DFT results

At the rev-vdW-DF2 level, the band of the O-H stretch of weakly hydrogen-bonded OH bonded to Si (the lower in wavenumber of 2 such; 2 modes per cell) at the reacting site before the step O-H* + SiMe3(OMe) → O-SiMe2(OMe)* + CH4 on (101) surface of α-cristobalite SiO2 with 4.9 Q³ silanols/nm² (1.6 nm² cell) (remark: such values missed their lab check in r2SCAN+rVV10) shows an intensity-weighted harmonic frequency ΣI_iω_i/ΣI_i of 3539 cm-1.